Computed values

strained cells' levels (r2SCAN, without spin-orbit coupling) run on cubic AcAs [Fm-3m, no. 225] finished: DP constant for holes = 2.8 eV
strained cells' levels (r2SCAN, without spin-orbit coupling) run on AgScO2 [P63/mmc], temperature: 300, bands: hse06, carriers: holes, doping: 19 finished: DP constant for holes = 2.6 eV
strained cells' levels (r2SCAN, without spin-orbit coupling) run on tetragonal Ag2GaBS4 [I-4, no. 82] finished: DP constant for holes = 2.2 eV
strained cells' levels (r2SCAN, without spin-orbit coupling) run on triclinic TeSe [P1, no. 1] finished: DP constant for holes = 2.7 eV
strained cells' levels (r2SCAN, without spin-orbit coupling) run on tetragonal Ga4SnSb2Te [I-42m, no. 121] finished: DP constant for holes = 1.9 eV
strained cells' levels (r2SCAN, without spin-orbit coupling) run on tetragonal AgZn2AlTe4 [I-42m, no. 121] finished: DP constant for holes = 2.0 eV
strained cells' levels (r2SCAN, without spin-orbit coupling) run on tetragonal PbTeO3 finished: DP constant for holes = 2.2 eV
strained cells' levels (r2SCAN, without spin-orbit coupling) run on rhombohedral ordered ZnSe0.75S0.25 [R3m, no. 160] finished: DP constant for holes = 2.4 eV
strained cells' levels (r2SCAN, without spin-orbit coupling) run on tetradymite (Bi2Te2S) [R-3m] finished: DP constant for holes = 4.7 eV
strained cells' levels (r2SCAN, without spin-orbit coupling) run on tetragonal Sr3Ge2O7 [I4/mmm, no. 139] finished: DP constant for holes = 1.9 eV
strained cells' levels (r2SCAN, without spin-orbit coupling) run on tetragonal AgIn3P2Te2 [P-4m2, no. 115] finished: DP constant for holes = 2.2 eV
strained cells' levels (r2SCAN, without spin-orbit coupling) run on orthorhombic SrAg2GeS4 [I222, no. 23] finished: DP constant for holes = 3.1 eV
strained cells' levels (r2SCAN, without spin-orbit coupling) run on orthorhombic ordered Cd0.25Zn0.75S [Pmn21, no. 31] finished: DP constant for holes = 1.8 eV
strained cells' levels (r2SCAN, without spin-orbit coupling) run on monoclinic HgZn2Se3 [Cc, no. 9] finished: DP constant for holes = 2.3 eV
strained cells' levels (r2SCAN, without spin-orbit coupling) run on Ca3HgO4 [Pmmn] finished: DP constant for holes = 0.4 eV
strained cells' levels (r2SCAN, without spin-orbit coupling) run on orthorhombic ordered Mg0.8Zn0.2Se [Cmc21, no. 36], temperature: 900, bands: hse06, carriers: holes, doping: 19 finished: DP constant for holes = 2.2 eV
strained cells' levels (r2SCAN, without spin-orbit coupling) run on CuAl5S8 thiospinel finished: DP constant for holes = 1.0 eV
strained cells' levels (r2SCAN, without spin-orbit coupling) run on tetragonal Ag2MgSiTe4 [I-42m, no. 121] finished: DP constant for holes = 1.7 eV
strained cells' levels (r2SCAN, without spin-orbit coupling) run on Ga4GeSb2S [I-42m] finished: DP constant for holes = 1.9 eV
strained cells' levels (r2SCAN, without spin-orbit coupling) run on tetragonal MgCdZn2Te4 [I-4, no. 82], temperature: 900, bands: hse06, carriers: holes, doping: 19 finished: DP constant for holes = 1.3 eV
strained cells' levels (r2SCAN, without spin-orbit coupling) run on trigonal WSeS [P-3m1, no. 164] finished: DP constant for holes = 4.0 eV
strained cells' levels (r2SCAN, without spin-orbit coupling) run on natisite-type Li2TiSiO5 finished: DP constant for holes = 2.2 eV
strained cells' levels (r2SCAN, without spin-orbit coupling) run on monoclinic Zn2Si2SbP3 [C2, no. 5] finished: DP constant for holes = 1.9 eV
strained cells' levels (r2SCAN, without spin-orbit coupling) run on orthorhombic K2CuNbS4 [Fddd, no. 70] finished: DP constant for holes = 1.1 eV